DFT results

compound & space group & functional & remark & result \\
\hline
Ag$_2$B$_2$TeSe$_3$ & C2 & SevenNet-l3i5 (machine-learned potential) & - & highest Γ-point phonon frequency of the simulation cell 561.9 cm⁻¹ \\
BaSrCaB$_2$O$_6$ & Cm & r²SCAN+D4 & - & highest Γ-point phonon frequency of the simulation cell 1255 cm⁻¹; ΔH$_{mix}$ relative to Ba$_2$CaB$_2$O$_6$ (C2/m) and Sr$_2$CaB$_2$O$_6$ (C2/m) 10.28 meV/atom \\
Cu$_2$ZnGeTeSe$_3$ & P1 & DFT (r2SCAN) & - & highest Γ-point phonon frequency of the simulation cell 246.9 cm⁻¹; ΔH$_{mix}$ relative to Cu$_2$ZnGeTe$_4$ (I$\bar{4}$) and Cu$_2$ZnGeSe$_4$ (I$\bar{4}$) 12.95 meV/atom \\
NiTa$_2$S$_2$O$_4$ & Cm & DFT (r2SCAN) & - & highest Γ-point phonon frequency of the simulation cell 781.9 cm⁻¹; maximum spin magnetic moment on a single atom 1.604 μB \\
AcZn$_2$PAs$_3$N & Cm & PET-OMat-S (machine-learned potential) & - & highest Γ-point phonon frequency of the simulation cell 833.5 cm⁻¹ \\
TiTaWAl & Imm2 & DFT (PBEsol) & doubtful: differences from other cells or methods may come from unequal k-meshes, smearings or other settings & highest Γ-point phonon frequency of the simulation cell 341.5 cm⁻¹ \\
Cd$_2$HgZnTeSe$_2$S & Pm & hybrid DFT (HSE06) & - & highest Γ-point phonon frequency of the simulation cell 260.4 cm⁻¹; ΔH$_{mix}$ relative to Cd$_2$HgZnSe$_3$S (Pmm2) and Cd$_2$HgZnTe$_3$S (Pmm2) 8.657 meV/atom \\
MgCdSeS & I41md & hybrid DFT (HSE06) & - & highest Γ-point phonon frequency of the simulation cell 265.4 cm⁻¹; ΔH$_{mix}$ relative to MgCdS$_2$ (I41/amd) and MgCdSe$_2$ (I41/amd) 10.15 meV/atom \\
RaSrO$_2$ & R$\bar{3}$m & DFT (PBEsol) & - & highest Γ-point phonon frequency of the simulation cell 395.2 cm⁻¹ \\
SrCaN$_{12}$ & F222 & DFT (r2SCAN) & - & highest Γ-point phonon frequency of the simulation cell 2185 cm⁻¹; ΔH$_{mix}$ relative to SrN$_6$ (Fddd) and CaN$_6$ (Fddd) 2.316 meV/atom \\
rutile SnO2 & P42/mnm & DFT (r2SCAN) & - & highest Γ-point phonon frequency of the simulation cell 763.6 cm⁻¹ \\
normal spinel Mg2SnO4 & Fd-3m & DFT (r2SCAN) & - & highest Γ-point phonon frequency of the simulation cell 728.2 cm⁻¹ \\